First-principles data

DFT (PBEsol) gives Os lattice sites left vacant at random in OsAl [Pm-3m] (6.1 per 100 lattice sites, or 12% of the Os sites) a shortest distance from Os to the nearest Os of 2.84 Å, a shortest distance from Os to the nearest Al of 2.50 Å and a shortest distance from Al to the nearest Al of 2.73 Å. DFT (PBEsol) predicts that amorphous Os2Al3 (melt-quenched) (remark: a learned potential made the glass) has a shortest distance from Os to the nearest Os of 2.45 Å, a shortest distance from Os to the nearest Al of 2.38 Å and a shortest distance from Al to the nearest Al of 2.41 Å.